Computed values

TiYNO2 [I212121, #24] by HISS → computed widest gap near the Fermi level 2.991 eV, computed gap between filled and empty levels 2.991 eV
CuIr, thin (100)-oriented layer, parent-cubic {111} orientation, thickness of about 11 Å, with replacement of the outermost copper by aluminum by DFT (LDA) → density of states within about 0.2 eV of the Fermi level 0.880 states/eV per atom
V3Ni [Pm-3n], W substituting for Ni, 1 in 8 by DFT-PBEsol → density of states within about 0.4 eV of the Fermi level 1.215 states/eV per atom
MgInAl [P4/nmm], (100) surface, 9.3 Å film by DFT (LDA) (remark: doubtful) → density of states within about 0.2 eV of the Fermi level 0.416 states/eV per atom
Sc3Rh2Ag [P4/mmm], (110) surface, 4.5 Å film by PBEsol+DMFT → largest lasting moment of a d shell in the paramagnet 0.000 μB, largest instantaneous moment of a d shell 1.171 μB, mass enhancement of the quasiparticles 1.014
TiZrHfS6, substitutional Cl impurity at the S site (ClS) (next to 2 Hf and 1 Zr) in a sheet, 8.33% Cl doping by DFT-r2SCAN → height between the outermost atoms 2.963 Å, mean distance from the doped site to its 3 nearest neighbours 2.709 Å, change in area per atom -0.119 %
IrRhZnIn [P-43m] by DFT-PBEsol → shear modulus (Hill average) 82.81 GPa, Young's modulus (Hill average) 218.7 GPa, elastic constant C11 278.4 GPa, elastic constant C12 165.2 GPa, elastic constant C44 106.9 GPa, highest zone-centre vibration of the computed cell 237.8 cm⁻¹
CdMg3S4 [P-43m, #215], substitutional Se impurity at the S site (SeS), on 1 of 16 sublattice sites by PET-OMAD-S (machine-learned potential) → substitution energy 0.38 eV
ZrCuGa [P-6m2] by MACE-MPA-0 (machine-learned potential) → formation energy -0.45 eV/atom
Mo3NbSe8 [P-6m2, #187] by DFT (LDA) → density of states within about 0.4 eV of the Fermi level 0.234 states/eV per atom
Al9Pd2Ba [P6/mmm, #191], neutral Al on the Pd site (AlPd), 24-atom simulation cell by DFT-r2SCAN → mean outward shift of the defect site's first shell of neighbours 0.023 Å, largest shift of a host atom 0.024 Å
LaCaSi2, thin (001)-oriented layer, thickness: approx. 13 Å, indexing: ordered cell, substitution: Sn for outermost Si by DFT-HSE06 → computed band gap 0.00 eV
Ga6NSbP2As2 [Pm, #6] by DFT (LDA) (remark: doubtful: it includes the strain energy of another functional's geometry) → energy of mixing from Ga6NP3As2 and Ga6NSb3As2 in the Pm structure 19.35 meV/atom
GaPtSr(11-20) surface [P-6m2, #187], 6.5 Å thick layer by DFT-r2SCAN → mean distance to the nearest neighbour 2.693 Å, distance between the film's outermost nuclei 4.412 Å, shortest distance between two atoms 2.395 Å
Pd13Pt2Au18 [P1], middle pair by GAM → density of states within about 0.4 eV of the Fermi level 0.636 states/eV per atom
Ru3Co5Si8 [R3], Ir substituting for Co (next to 7 Si), 1 in 10 by DFT-r2SCAN → spin polarisation near the Fermi level -33.38 %, net spin moment of the cell 6.049 μB, largest spin moment on one atom 0.969 μB
AlSiO3, thin (10-10)-oriented layer, thickness: approx. 8 Å, indexing: ordered cell, substitution: Te for outermost O by DFT-PBEsol → electron affinity 3.03 eV
B2 RuV [Pm-3m, #221], substitutional Cr impurity at the vanadium site (Cr(V)), on 1 of 16 sublattice sites by DFT-PBEsol → substitution energy 0.49 eV
ZnPtRhTi [I-4m2, #119] by DFT-PBEsol → density of states within about 0.2 eV of the Fermi level 0.351 states/eV per atom, mean Fermi velocity 5.898 10⁵ m/s
InZrSb2 [Amm2, #38] by MACE-MPA-0 (machine-learned potential) → formation energy -0.31 eV/atom
Ga4CuRh3(100) surface [I4/mmm, #139], 10.1 Å thick layer by DFT-r2SCAN → surface energy 1.36 J/m2
Ag3Rb3As2 [R-3m, #166] by DFT-PBEsol → bulk modulus 24 GPa
GaAlZn2Ag2Te6 [P1, #1] by DFT-r2SCAN → computed band gap 0.68 eV
PdTiZr [P4/nmm, #129], substitutional Sc impurity at the Zr site (ScZr), on 1 of 8 sublattice sites by DFT-r2SCAN → density of states within about 0.4 eV of the Fermi level 0.787 states/eV per atom